Simulation summary

GGA-PBEsol predicts that a (001) slab of Fe in Fm-3m (3.4 Å film) (remark: doubtful) has a magnetization M of 2.70 μB per atom.

r2SCAN meta-GGA gives a (110) slab of Bi1 Nb1 Zr2 in P4/mmm (10.4 Å film) a DOS near E<sub>F</sub> (about ±0.2 eV) of 0.792 states/eV per atom.

r2SCAN meta-GGA gives Ba5 Bi2 O1 Se1 in P4/mmm a cell length a of 5.214 Å and a lattice parameter c of 12.63 Å.

WC gives a (100) slab of Co1 In1 Ni1 Sb1 in P2<sub>1</sub> (4.9 Å film) a magnetization M of 0.39 μB per atom.

HSE06 hybrid DFT predicts that the (11-20) surface of Ga2Al2N3P in R3m (8.2 Å film) has a computed lowest direct bandgap of 1.474 eV.

HSE06 hybrid DFT gives As2 Mg1 P2 in P2<sub>1</sub>/c an atomic volume of 21.5 Å³/atom.

r2SCAN meta-GGA gives a (100) slab of Al1 Cu1 Ni2 in I4/mmm (9.3 Å film) a DOS near E<sub>F</sub> (about ±0.2 eV) of 0.426 states/eV per atom.

rVV10 gives Co1 Cr3 Te8 in C2/m a DOS near E<sub>F</sub> (about ±0.4 eV) of 0.649 states/eV per atom, a DOS spin polarization near E<sub>F</sub> of 20.62 %, a G<sub>H</sub> of 16.24 GPa, a Young's modulus (Voigt–Reuss–Hill average) of 43.05 GPa, a largest atomic spin magnetic moment of 2.766 Bohr magnetons and a Poisson's ratio (Hill) of 0.325.

HSE06 hybrid DFT predicts that a (0001) slab of Mo3 Rb1 Se3 in P6<sub>3</sub>/m (8.9 Å film) has a conduction band minimum below the vacuum level of 4.03 eV.

HSE06+D3 gives Sb4AsPTeS3 in Cm a density ρ of 5.366 g/cm3, a mean NN distance of 2.469 Å, a cell length a of 10.90 Å, a unit cell dimension b of 3.963 Å, a lattice parameter c of 12.71 Å and a β (conventional cell) of 113.0 deg.

r2SCAN meta-GGA gives substitutional Si on the As site in As1 Ru1 Te1 in P-1 (1 in 12) a cell length a of 6.324 Å, a unit cell dimension b of 6.393 Å, a lattice parameter c of 6.439 Å, an average nearest-neighbor distance at the 4-coordinate dopant site of 2.483 Å and a ΔV<sub>atom</sub>/V<sub>atom</sub> of -0.203 %.

r2SCAN meta-GGA predicts that substitutional Sb on the As site (4-fold site) in As2 Cu1 Y1 in C2/m (1 in 16) has a lattice parameter c of 10.37 Å, an average nearest-neighbor distance at the 4-coordinate dopant site of 2.614 Å and a ΔV<sub>atom</sub>/V<sub>atom</sub> of 1.995 %.